We ran r2SCAN meta-GGA on ordered Mg₀.₇₅Zn₀.₂₅O [P6̄m2, #187] (-0.75% isotropic strain within the (0001) plane) and found that its atomic volume is 10.9 Å^3/atom.
We ran HSE06+D3(BJ) on Zn₆Te₅S [Cm, #8] (+2% isotropic strain within the (001) plane) (remark: without LO-TO splitting) and found that its highest phonon wavenumber at q = 0 (without LO–TO splitting) is 275 cm⁻¹.
We ran PET-OMat-S+D3(BJ) (machine-learned potential) on bismuthinite (Bi2S3) [Pnma] (-0.8% uniaxial strain along [001]) (remark: without LO-TO splitting) and found that its highest phonon wavenumber at q = 0 (without LO–TO splitting) is 296 cm⁻¹.
We ran DFT (PBEsol) on Ti₂GeN [R3̄m, #166] and found that its electronic density of states near the Fermi level (within about 0.2 eV) is 0.620 states/eV per atom, its mean Fermi speed is 4.109 10⁵ m/s, its G_VRH is 54.20 GPa, its VRH Young's modulus is 147.2 GPa, its stiffness matrix element C11 is 251.6 GPa and its stiffness matrix element C12 is 138.8 GPa.
When In2Al2NP3 [Pmm2] (+3% uniaxial strain along [010]) is calculated with PET-OMAD-S (machine-learned potential), the energy relative to the unstrained structure is 6.709 meV/atom and the stress along the uniaxial loading direction (positive for tension) is 3.492 GPa.
When Cs₄TlBr₅ [I4, #79] is calculated with DFT-LDA, the atomic volume is 41.9 Å^3/atom.
We ran HSE06 hybrid DFT on HfVPtS₆ [P3m1, #156] and found that its net magnetization is 0.11 μB/atom.
When In₂GaTeSe₂ [P3m1, #156] ([112̄0] axis strained uniaxially by -1.6%) is calculated with HISS, the theoretical band-gap energy is 0.95 eV.
We ran PET-OMat-S (machine-learned potential) on Mn5S2Te3 [R3m] (remark: not the ground state) and found that its atomic volume is 27.4 Å^3/atom.
When CuAuSn [I4/mmm, #139] (+1% isotropic strain within the (001) plane) is calculated with DFT-LDA, the electronic density of states near the Fermi level (within about 0.2 eV) is 0.306 states/eV per atom.
When Ti₇Ge [Pm3̄, #200] is calculated with BEEF-vdW, the electronic density of states near the Fermi level (within about 0.2 eV) is 1.714 states/eV per atom.
We ran TM on Co₂RhNi₃Mg₆ [Immm, #71] (+2% isotropic strain within the (001) plane) and found that its atomic volume is 14.0 Å^3/atom.
We ran r2SCAN meta-GGA on KTlSeS [Ima2, #46] and found that its density is 5.244 g/cm³, its mean nearest-neighbour distance is 2.818 angstrom, its a is 7.026 angstrom, its lattice constant b is 8.000 angstrom, its lattice constant c is 7.988 angstrom and its Se–neighbour distance averaged over the 2 closest atoms is 2.687 angstrom.
When Na₂TaBiO₆ [R3, #146] (+0.8% isotropic strain within the (101̄0) plane) is calculated with DD-r²SCANH, the theoretical band-gap energy is 3.15 eV.
When Ba₄RhAsBrCl [P2/m, #10] ([010] axis strained uniaxially by -1%) is calculated with HSE06 hybrid DFT, the theoretical band-gap energy is 1.15 eV.
When AgBS₂ [C2/c, #15] is calculated with PET-OMat-S+D3(BJ) (machine-learned potential), the heat of formation is -0.31 eV/atom.